Simulation summary

r²SCAN+rVV10, with HSE06's ε∞ predicts that Mg3VS4 (Pm-3m, cubic) has a wavenumber of the highest vibrational mode at the Brillouin zone center with TO–LO splitting of 392 cm⁻¹.

r²SCAN+rVV10 gives KWO3 (Pm-3m, cubic) a calculated density of 7.50 g cm⁻³, a decomposition energy (negative if stable) of -23 meV/atom, a cohesive energy (E_coh) of 5.96 eV per atom and a DOS(E_F) of 0.19 per eV per atom.